Calculated properties

Task: estimate the DFT-r2SCAN result for TlPb2InSe4 (space group Cmmm).
Answer: volume 28.5 Å3/atom

Task: estimate the DFT-r2SCAN result for HfNbV3Mo (space group R3m).
Answer: volume 16.0 Å3/atom

Q: What does r²SCAN+rVV10 give for BiSb (space group Fm-3m)?
A: The volume is 31.6 Å3/atom.

Q: What does DFT-r2SCAN give for Cu2GaAlO4 (space group C2/m)?
A: The volume is 10.4 Å3/atom.

Q: What does DFT-r2SCAN give for BiScGeTe4 (space group Pnma)?
A: The volume is 33.7 Å3/atom.

Q: What does r²SCANh give for LiAlAs2 (space group P-42_1m)?
A: The volume is 22.7 Å3/atom.

Q: What does DFT-r2SCAN give for Sr4NiIn (space group P-1)?
A: The volume is 36.3 Å3/atom.

Q: What does DFT-r2SCAN give for DyHfHg2 (space group Fm-3m)?
A: The volume is 22.8 Å3/atom.

Task: estimate the r²SCAN+U result for Na4Fe3Ge3O12(O3) (space group P-4).
Answer: volume 15.7 Å3/atom

Task: estimate the DFT-r2SCAN result for Cu2MgIn2S5 (space group Cm).
Answer: volume 21.5 Å3/atom

Q: What does r²SCAN+rVV10 give for CaAgBiTe3 (space group P3m1)?
A: The volume is 30.6 Å3/atom.

Q: What does DFT-r2SCAN give for HoScPd (space group Pnma)?
A: The volume is 22.4 Å3/atom.